Calculated properties

Compound, System, Method, Remark, Result
amorphous oxide of In and Zn in the atomic ratio 1:2, "Zn atom (bonded to 5 O; 3.51 Å from the defect) at interstitial H (charge -1; as H on metal; nearest metals Zn at 1.6 Å, In at 1.8 Å, Zn at 2.3 Å, Zn at 3.3 Å and In at 3.4 Å)", LAK on r2SCAN geometries, such values missed their lab check; a learned potential made the glass; usually not the lowest form at this charge, ⁶⁷Zn C_Q -18.4 MHz
amorphous Ga-Zn oxide (Ga:Zn = 1:2), "Zn atom (bonded to 4 O; 3.97 Å from the defect) at an O vacancy holding two H (charge +2; as one H on metal and a hydroxyl; the missing O was bonded to 4 Zn; nearest metals Zn at 1.8 Å, Zn at 1.9 Å, Zn at 2.1 Å, Zn at 2.4 Å and Zn at 3.4 Å)", HSE06 on r2SCAN geometries, such values missed their lab check; a learned potential made the glass, ⁶⁷Zn C_Q 35.3 MHz
amorphous oxide of In and Zn in the atomic ratio 1:5, "Zn atom (bonded to 4 O; to 3 O without the defect; 2.88 Å from the defect) at an O vacancy holding one H (charge -1; as H on metal; the missing O was bonded to 1 In and 3 Zn; nearest metals Zn at 1.7 Å, Zn at 1.9 Å, In at 2.1 Å, Zn at 2.6 Å and Zn at 2.9 Å)", r2SCAN, "such values missed their lab check; a learned potential made the glass; it may ionize in a larger cell; metals trap two of the electrons, and in HSE06 such forms are almost never as stable as charge +1", ⁶⁷Zn C_Q 14.1 MHz; EFG asymmetry parameter η 0.64
amorphous oxide of Ga and Zn in the atomic ratio 1:5, "Zn atom (bonded to 5 O; 2.78 Å from the defect) at interstitial H (charge +1; as a hydroxyl; nearest metals Zn at 2.4 Å, Zn at 2.5 Å, Zn at 2.5 Å, Zn at 2.6 Å and Zn at 2.8 Å)", LAK on r2SCAN geometries, such values missed their lab check; a learned potential made the glass; includes a lasting rearrangement of the glass, ⁶⁷Zn C_Q 25.3 MHz
amorphous oxide of Ga and Zn in the atomic ratio 1:1, "Zn atom (bonded to 4 O at 1.97 to 2.12 Å), defect-free, quenched sample 8", HSE06 on r2SCAN geometries, "such values missed their lab check; a learned potential made the glass; the sign means little, as η is near 1", ⁶⁷Zn C_Q 19.5 MHz